DFT results

Calculations on neutral Li in an interstitial position (Li_i) in Ga2NP (Cm) (24-atom host supercell, chemical potentials taken from the elemental phases) with r2SCAN+SOC (remark: doubtful: it includes the strain energy of another functional's geometry) yield a ΔEf of 0.53 eV.
Calculations on a neutral vacant Ga site (Va_Ga) (site 5 of 8) in ordered GaTe0.375Se0.375S0.25 (Cm) (32-atom host supercell, chemical potentials taken from the elemental phases) with HSE06+D3(BJ) (remark: doubtful: it includes the strain energy of another functional's geometry) yield a ΔEf of 2.59 eV.
With MACE-MPA-0 (machine-learned potential), we obtain for neutral Ni on the Al site (Ni_Al) (next to 11 Al and 1 Ni) in NiAl8 (I4/mmm) (Ni-rich case, periodic cell with 27 atoms) a ΔEf of -0.92 eV.
Calculations on a neutral Zr vacancy (site 1 of 2) in Zr8ZnN4 (P-1) (26-atom cell, from the pure elements) with DFT-PBEsol (remark: doubtful: it relaxed to a cell whose proportions differ from the given one's by over 8%) yield a ΔEf of 3.40 eV.
Calculations on a neutral vacant Rh site (Va_Rh) in Fe7Rh (Im-3m) (Rh-rich case, periodic cell with 32 atoms) with DFT-PBEsol yield a ΔEf of 2.24 eV.
Calculations on neutral Zr on the Mo site (Zr_Mo) in C15 ZrMo2 (Fd-3m) (Zr-rich case, periodic cell with 24 atoms) with SevenNet-l3i5 (machine-learned potential) yield a ΔEf of 0.24 eV.
Calculations on a neutral vacant Co site (Va_Co) (site 1 of 4) in Ti3NbCo8 (Cm) (36-atom host supercell, chemical potentials taken from the elemental phases) with SOGGA11 (remark: doubtful: it includes the strain energy of another functional's geometry) yield a ΔEf of 1.05 eV.
Calculations on a neutral vacant S site (Va_S) (site 1 of 3) in VSnS3Te (P3m1) (24-atom host supercell, chemical potentials taken from the elemental phases) with rVV10 (remark: doubtful: the cell, or its vacuum, may be too small for this result) yield a ΔEf of 2.56 eV.
With DFT-r2SCAN, we obtain for a neutral vacant Ge site (Va_Ge) (site 1 of 6) in Ge6SiC (R3m) (32-atom host supercell, chemical potentials taken from the elemental phases) a ΔEf of 2.45 eV.
With SCAN+rVV10, we obtain for a neutral Ba interstitial (Ba_i) in Ba2CdSb2 (Cmc21) (30-atom host supercell, chemical potentials taken from the elemental phases) (remark: doubtful: it includes the strain energy of another functional's geometry) a ΔEf of 0.90 eV.
Calculations on a neutral Te vacancy in Y8Si3Te3Se (R-3m) (30-atom cell, from the pure elements) with PET-OMat-S (machine-learned potential) yield a ΔEf of 3.68 eV.
With rev-vdW-DF2, we obtain for neutral Ni on the Sn site (Ni_Sn) (6-fold site) in Ni3Sn4 (R-3m) (Sn-rich case, periodic cell with 28 atoms) (remark: doubtful: it includes the strain energy of another functional's geometry) a ΔEf of 1.71 eV.
Calculations on neutral Ge on the Hf site (Ge_Hf) (site 2 of 2) in Hf2TiGeO8 (P2) (36-atom host supercell, chemical potentials taken from the elemental phases) with DFT-HSE06 (remark: doubtful: two programs disagree under PBEsol) yield a ΔEf of 6.31 eV.
Calculations on a neutral vacant N site (Va_N) (site 3 of 3) in Sc5AlN6 (P-3m1) (48-atom host supercell, chemical potentials taken from the elemental phases) with MACE-MPA-0 (machine-learned potential) yield a ΔEf of 3.40 eV.
Calculations on a neutral Bi vacancy in PtBi2Se (R-3m) (28-atom cell, from the pure elements) with AM05 (remark: doubtful: it includes the strain energy of another functional's geometry) yield a ΔEf of 2.16 eV.
With DFT-PBEsol, we obtain for a neutral vacant Hf site (Va_Hf) in HfSiS (P4/nmm) (24-atom host supercell, chemical potentials taken from the elemental phases) (remark: doubtful) a ΔEf of 4.21 eV.
Calculations on a neutral vacant Al site (Va_Al) (site 2 of 2) in In2AlN3 (P3m1) (36-atom host supercell, chemical potentials taken from the elemental phases) with PET-OMat-S (machine-learned potential) yield a ΔEf of 7.28 eV.
Calculations on a neutral vacant Au site (Va_Au) (site 5 of 7) in MnAu14Ge (Amm2) (32-atom host supercell, chemical potentials taken from the elemental phases) with PET-OMat-S (machine-learned potential) yield a ΔEf of 0.39 eV.
With DFT-r2SCAN, we obtain for neutral Ti on the Al site (Ti_Al) in TiNb5Al2C4 (P-3m1) (48-atom host supercell, chemical potentials taken from the elemental phases) a ΔEf of 0.96 eV.
With DFT-r2SCAN, we obtain for neutral I on the Te site (I_Te) in Sr4GeTeI2 (P2/m) (32-atom host supercell, chemical potentials taken from the elemental phases) a ΔEf of 1.15 eV.
With SevenNet-0 (machine-learned potential), we obtain for a neutral vacant Sb site (Va_Sb) in ordered CsLi2As0.5Sb0.5 (Pmm2) (32-atom host supercell, chemical potentials taken from the elemental phases) a ΔEf of 2.37 eV.
Calculations on neutral Sn on the Ca site (Sn_Ca) in Ca2MgPt4Sn3 (P-4m2) (30-atom host supercell, chemical potentials taken from the elemental phases) with DFT-PBEsol yield a ΔEf of 2.25 eV.
Calculations on a neutral vacant Cl site (Va_Cl) (4-fold site) in Cs2AgCl7 (C2/m) (30-atom host supercell, chemical potentials taken from the elemental phases) with DFT-r2SCAN yield a ΔEf of 1.13 eV.
Calculations on a neutral vacant Zr site (Va_Zr) in ordered Hf0.5Zr0.5Se1.5Te0.5 (P-3m1) (36-atom host supercell, chemical potentials taken from the elemental phases) with r2SCAN+D3(BJ)-ATM (remark: doubtful) yield a ΔEf of 5.26 eV.
With optPBE-vdW, we obtain for a neutral H interstitial in LaIrCu (C2/m) (36-atom cell, from the pure elements) (remark: doubtful: it includes the strain energy of another functional's geometry) a ΔEf of 0.40 eV.
Calculations on a neutral Cl interstitial in LiBaInCl6 (P312) (27-atom cell, from the pure elements) with DFT-r2SCAN yield a ΔEf of 0.67 eV.
Calculations on a neutral vacant Ru site (Va_Ru) (site 2 of 3) in ordered W0.5Mo0.5Ru2Ir (Amm2) (32-atom host supercell, chemical potentials taken from the elemental phases) with DFT-PBEsol yield a ΔEf of 2.98 eV.
With optB86b-vdW, we obtain for a neutral vacant Pt site (Va_Pt) (next to 8 Al, 1 Ni, 4 Pt and 1 Ru) in RuPt2Ni2Al5 (P4mm) (40-atom host supercell, chemical potentials taken from the elemental phases) (remark: doubtful: it includes the strain energy of another functional's geometry) a ΔEf of 1.84 eV.
Calculations on a neutral In vacancy (site 2 of 2) in In5Ga3Te8 (I4/mmm) (32-atom cell, from the pure elements) with DFT-HSE06 (remark: doubtful: it includes the strain energy of another functional's geometry) yield a ΔEf of 0.66 eV.
Calculations on neutral B in an interstitial position (B_i) in BaSrCa2Pt (P4/mmm) (30-atom host supercell, chemical potentials taken from the elemental phases) with rMS-RPBEl (remark: doubtful: it includes the strain energy of another functional's geometry) yield a ΔEf of 1.55 eV.
Calculations on a neutral Mg interstitial (Mg_i) in Ba2MgAu4Ge3 (P-4m2) (30-atom host supercell, chemical potentials taken from the elemental phases) with SevenNet-0 (machine-learned potential) yield a ΔEf of 0.60 eV.
Calculations on neutral As on the In site (As_In) (site 3 of 3) in In6N5As (P31m) (36-atom host supercell, chemical potentials taken from the elemental phases) with DFT (LDA) (remark: doubtful: it includes the strain energy of another functional's geometry) yield a ΔEf of 1.75 eV.